DFT-PBEsol predicts that a rutile cell of 8 TiO₂ formula units with 1 Ti replaced with Al and 1 H inserted interstitially (lowest arrangement found, (110) film at -2% biaxial strain, space group P1) (remark: not checked against measurements) has a lowest zone-center optical phonon (25-atom cell, no LO-TO splitting) of 85 cm-1 and a highest zone-center optical phonon (25-atom cell, no LO-TO splitting) of 3140 cm-1.
DFT-PBEsol predicts that KTaO₃ in its perovskite form (stress-free, space group Pm-3m) (remark: not checked against measurements) has a lowest zone-center optical phonon (20-atom cell, no LO-TO splitting) of 56 cm-1 and a highest zone-center optical phonon (20-atom cell, no LO-TO splitting) of 920 cm-1.